Calculated properties

DFT-r2SCAN run on RuCo2CuAl4 intermetallic (No. 123), neutral ruthenium vacancy defect (Vac(Ru)), supercell of 32 atoms finished: average outward movement of the atoms coordinating the defect site = -0.113 Å, maximum atomic displacement in the host lattice = 0.113 Å
DFT-PBEsol run on V2RhGa intermetallic (No. 139), indium-on-gallium substitution (In(Ga)), 1-in-8 replacement finished: substitution energy = 1.33 eV
DFT-HSE06 run on Pt2Au2Cu3 intermetallic (No. 2), indium-on-gold substitution (In(Au)), 1-in-8 replacement finished: substitution energy = -0.80 eV
DFT-r2SCAN run on Ag2GeHgS2Se2(110) slab (No. 42), 14.4 Å thin film finished: calculated smallest valence-to-conduction band gap at the same k-point = 0.924 eV
MACE-MPA-0 (machine-learned potential) run on GeOSc (No. 129), nitrogen-on-oxygen substitution (N(O)), 1-in-8 replacement finished: substitution energy = 3.72 eV
DFT-PBEsol run on Rb2AgAsS4 (P-1), Cl substituting for S (site 3 of 4), 1 in 16 finished: calculated electronic gap between occupied and empty levels = 0.123 eV
r2SCANh run on Cs2Fe2I7Te (No. 1), distant pair (remark: not the ground state) finished: calculated maximum bandgap in the neighbourhood of the Fermi energy = 0.680 eV, calculated electronic gap between occupied and empty levels = 0.680 eV, total spin moment per cell = 18 μB, largest on-site spin moment = 3.770 μB
DFT-HSE06 run on LaScAgGa intermetallic (No. 216), (110) face, 5.1 Å thin film (remark: doubtful: the gap is so narrow that the bands may be crossed or inverted) finished: calculated smallest valence-to-conduction band gap at the same k-point = 0.267 eV
r2SCAN-L run on ordered InTe0.5S0.5 (No. 46) finished: V/N = 29.9 A^3/atom
DFT-r2SCAN run on ordered ScSe0.75S0.25 (No. 65) finished: lattice parameter a = 7.665 Å, unit-cell edge length b = 10.82 Å, length of lattice vector c = 3.806 Å
DFT-HSE06 run on cobalt nickel germanide (CoNiGe) (No. 26) finished: N(E) within ~0.4 eV of EF = 0.417 states/eV per atom
DFT-r2SCAN run on BaHf4S8 (R-3m), N substituting for S (site 2 of 2), 1 in 16 finished: lattice parameter a = 7.186 Å, length of lattice vector c = 22.39 Å, mean dopant-site bond length (CN = 3) = 2.105 Å, atomic volume change ΔΩ/Ω0 = -3.476 %
DFT-r2SCAN run on Ni4CuAl5 (P4/mmm) finished: lattice parameter a = 2.877 Å, length of lattice vector c = 14.42 Å, calculated density = 6.026 g/cm³, mean nearest-neighbour (NN) spacing = 2.480 Å, average distance from Cu to its 14 nearest neighbors = 2.699 Å
HSE12s run on Al2As2GaSb(010) slab (No. 44), 6.2 Å thin film finished: electron affinity χ = 4.66 eV
DFT-PBEsol run on titanium niobium carbide (TiNbC2) (No. 123), neutral boron interstitial defect (B(i)), supercell of 32 atoms finished: N(E) within ~0.4 eV of EF = 0.320 states/eV per atom
DFT-HSE06 run on cesium sodium fluoride (CsNa2F3) (No. 71), (010) face, 4.6 Å thin film finished: electron affinity χ = 0.81 eV